Calculated properties

compound	symmetry	case	method	remark	result	experiment
rhombohedral Pb2Sn2S3Se	R-3m	(10-10) facet, t_film = 3.6 Å	SOGGA	-	calculated band gap 0.30 eV	-
monoclinic Hf5Se7Te3	Cm	neutral tellurium self-interstitial, 30-atom simulation cell, with respect to the elemental phases	HSE06+D3(BJ)	doubtful: it includes the strain energy of another functional's geometry	formation energy 1.65 eV	-
tetragonal Hf4CoAg	P4/mmm	substitutional copper impurity at the silver site, 1 out of 4	PBEsol+DMFT	-	largest lasting moment of a d shell in the paramagnet 0.543 μB; largest instantaneous moment of a d shell 1.512 μB	-
tetragonal PdCuZnAl	P4mm	(110) facet, t_film = 6.4 Å	HISS	doubtful: it includes the strain energy of another functional's geometry	surface energy 1.30 J/m²	-
trigonal Ag4CuIn3	P3m1	neutral vacant copper site, calculated in a cell of 32 atoms	DFT (r2SCAN)	-	mean outward shift of the defect site's first shell of neighbours -0.054 Å	-
Pd6Au5Al	Immm	(001) surface, 6.2 Å film	DFT-PBEsol	-	surface energy 1.44 J/m²	-
anticotunnite Mg2Si	-	(010) facet, t_film = 8.3 Å	DFT (r2SCAN)	-	surface energy 0.90 J/m²	-
tetragonal MoPd4	I4/m	neutral antisite molybdenum on the palladium sublattice, calculated in a cell of 30 atoms	DFT (r2SCAN)	-	mean outward shift of the defect site's first shell of neighbours -0.020 Å; largest shift of a host atom 0.085 Å	-
monoclinic BaPtAuBiSb	P21/m	-	DFT (LDA)	-	density of states within about 0.4 eV of the Fermi level 0.358 states/eV per atom	-
tetragonal SrTaNO2	I4cm	substitutional sulfur impurity at the nitrogen site, 1 out of 8	DFT (r2SCAN)	-	calculated widest gap near the Fermi level 1.827 eV; calculated gap between filled and empty levels 0.000 eV	undoped SrTaNO2 (I4/mcm): band gap = 2.1 eV
monoclinic Ba3Sr3SnPb2Ge3	C2	-	hybrid DFT (HSE06)	-	calculated band gap 0.00 eV	-
orthorhombic VW3Se8	Pmm2	neutral vacant tungsten site (site 3 of 3), calculated in a cell of 24 atoms	DFT (LDA)	doubtful	net spin moment of the cell 0.007 μB	-
triclinic Bi4V2O11	P-1	substitutional tungsten impurity at the vanadium site, 1 out of 4	TASK	-	net spin moment of the cell 1 μB	-
hexagonal Pt3Al2	P63/mmc	(0001) facet, t_film = 13.0 Å	PET-OMat-S (machine-learned potential)	-	surface energy 0.78 J/m²	-
rhombohedral Sr3ZnN	R-3m	substitutional aluminum impurity at the zinc site, 1 out of 7	DFT-PBEsol	-	density of states within about 0.4 eV of the Fermi level 0.774 states/eV per atom	-
LaIr2B2C	I4/mmm	(100) surface, 5.8 Å film	v2-sregTM	-	density of states within about 0.2 eV of the Fermi level 0.402 states/eV per atom	-
monoclinic BaSr3S2H4	Cm	-	DFT (r2SCAN)	-	formation energy -1.34 eV per atom	-
tetragonal BaGaSbF	P4/nmm	neutral nitrogen interstitial, calculated in a cell of 32 atoms	GAM	doubtful	density of states within about 0.4 eV of the Fermi level 0.177 states/eV per atom	-
rhombohedral La2FeSnO6	R-3	substitutional zirconium impurity at the lanthanum site, 1 out of 6	WC	not the ground state	net spin moment of the cell 13 μB; largest spin moment on one atom 3.903 μB	-
monoclinic CoMnS3	P21/m	-	hybrid DFT (HSE06)	-	calculated band gap 0.00 eV	-
Ti3VRu2Si4	Amm2	-	DFT (r2SCAN)	-	magnetic moment 0.11 μB per atom	-
orthorhombic VCr5	Cmmm	neutral vacant chromium site (next to 4 Cr and 4 V), 24-atom simulation cell, V-rich chemical potentials	DFT-PBEsol	-	formation energy 3.04 eV	-
Ag4ZnIn2	C2/m	(100) surface, 11.6 Å film	r²SCAN+D3(BJ)-ATM	-	work function 3.94 eV	-
monoclinic Pd5Ag7	C2/m	-	DFT (r2SCAN)	-	volume 16.2 Å³ per atom	-
Ba2AlBiO6	Fm-3m	-	DFT (r2SCAN)	-	formation energy -2.49 eV per atom	-
LuClBr2	C2/m	-	rev-vdW-DF2	-	volume 31.7 Å³ per atom	-
orthorhombic In3AlP2As2	Fmm2	-	hybrid DFT (HSE06)	-	bulk modulus 68 GPa	-
trigonal BaMgAsH	P3m1	(11-20) facet, t_film = 6.8 Å	hybrid DFT (HSE06)	-	ionization energy 4.43 eV	-
tetragonal LiGaO2	I-42d	(110) facet, t_film = 6.3 Å	DFT (r2SCAN)	-	electron affinity 3.26 eV	-
tetragonal Ta3WMo2	P4/mmm	(110) facet, t_film = 4.5 Å	PBEsol+DMFT	-	largest lasting moment of a d shell in the paramagnet 0.170 μB; largest instantaneous moment of a d shell 1.782 μB; mass enhancement of the quasiparticles 1.072	-
tetragonal CaMnFeSi2	I-4m2	-	PBEsol+DMFT	-	largest lasting moment of a d shell in the paramagnet 2.285 μB; largest instantaneous moment of a d shell 2.793 μB	-
tetragonal V4Ru4Ir5	I4/m	(101) facet, t_film = 10.5 Å	hybrid DFT (HSE06)	-	work function 4.57 eV	-